First-principles data

SevenNet-l3i5 (machine-learned potential) run on Mg3HgO4 (P-6m2) finished: C44 = 52.69 GPa, Poisson's ratio (Hill) = 0.411
WC run on GaPdLa₂ (#123) finished: ΔHf = -0.62 eV atom⁻¹
GGA-PBEsol run on YLaS₂ (#160) finished: density of electronic states g(E) within roughly 0.2 eV on either side of the Fermi level = 0.286 states/eV per atom, Fermi-surface average of vF = 4.095 10⁵ m/s, modulus of rigidity (Hill average) = 50.28 GPa, Young's modulus (Voigt–Reuss–Hill average) = 127.1 GPa, C11 = 139.9 GPa, C12 = 50.49 GPa
r²SCAN+rVV10 run on PdFeZr₄ (#123) finished: total magnetic moment per atom = 0.20 μB/atom
GGA-PBEsol run on MoW₂TaSi₈ (#65) finished: V/N = 13.6 A^3/atom
SevenNet-0 (machine-learned potential) run on Zr3GeO8 (Pmmm) finished: compression modulus = 193 GPa
AM05 run on TaHf4VC3 (P3m1) finished: computed E_gap = 0.00 eV
GGA-PBEsol run on Zn₃MgSe₂Te₂ (#156) (remark: doubtful) finished: mean clamped-ion dielectric constant = 7.470, orientationally averaged refractive index in the long-wavelength limit = 2.733
GGA-PBEsol run on MoP₂ (#12), (001) plane strained biaxially by -3% (remark: without LO-TO splitting) finished: highest optical phonon frequency at Γ = 525 cm⁻¹
r²SCAN run on SrBaNa₂Sb₂ (#115), cell parameters taken from Na₂BaSrAs₂ finished: lowest Γ-point phonon frequency excluding acoustic modes (imaginary reported as negative) = 57.33 cm⁻¹
QSGW run on NbAlO₄ (#65) finished: computed direct gap Eg,dir = 4.159 eV
r²SCAN run on BaF₂ (#189) finished: ΔHf = -4.16 eV atom⁻¹ [lab value: BaF2 (Fm-3m): formation enthalpy -1209 kJ/mol (298 K)]